DFT results

the gas-phase dissociative electron attachment e⁻ + Ru(acac)2(CO) → Ru(acac)2⁻ + CO, acac: acetylacetonato
functional: ωB97M-V//ωB97X-D3(BJ)
remark: not checked against measurements
thermochemical threshold at 0 K: 0.57 eV

gas-phase electron-impact dissociative ionization e + TiHCl<sub>2</sub> → TiHCl⁺ + Cl + 2e
functional: B2GP-PLYP-D3(BJ)//ωB97X-D3(BJ)
remark: not checked against measurements
thermochemical threshold at 0 K: 12.47 eV